First-principles data

Crystal, Symmetry, Case, Theory, c-axis κl at T = 300 K obtained by solving the BTE at the HSE06 level [W/m·K], expt.
geikielite (MgTiO3), R-3, temperature: 300, HSE, 10.48, "thermal conductivity = 6.7 W/(m K) (ceramic, 298 K, 1.7% porosity)"
Ag2CdS2Se2Sn, "C2, No. 5", temperature: 300, HSE, 0.82, -
Ba4HfO6, "R-3c, No. 167", temperature: 300, HSE, 2.57, -
periclase (magnesium oxide), -, temperature: 300, HSE, 54.32, thermal conductivity = 36 W/(m K) (approximate value)
chalcopyrite cadmium tin arsenide, "I-42d, No. 122", temperature: 300, HSE, 9.34, "thermal conductivity = 4 W/(m K) (chalcopyrite, 300 K)"
Be2Te3Zn, "Cc, No. 9", temperature: 300, HSE, 18.47, -
AgGa2AsSe2, I-4m2, temperature: 300, HSE, 1.45, -